Crystal  Space group  Case  Functional  Result
NiSbSn  R-3m  -1.5% biaxial strain in the (0001) plane  PET-OMAD-S (machine-learned potential)  strain energy per atom 2.006 meV atom⁻¹; avg. in-plane stress (+ = tension) -1.078 GPa
stannite Cu2ZnSiTe4  I-42m  +1.5% uniaxial strain along [110]  PET-MAD-S 1.6 (machine-learned potential)  strain energy per atom 1.194 meV atom⁻¹; uniaxial stress σ (positive in tension) 0.985 GPa